With rev-vdW-DF2, we obtain for dissociation of adsorbed N2 into 2 adsorbed N atoms on Ir(111) a N···N distance in the TS, breaking bond of 1.79 Å, a modulus of the imaginary harmonic frequency of the transition structure on a rigid slab of 563 cm^-1, a net atomic Bader charges summed over the adsorbate in the transition state of -1.05 e and a zero-point energy correction to the forward activation energy of -0.08 eV.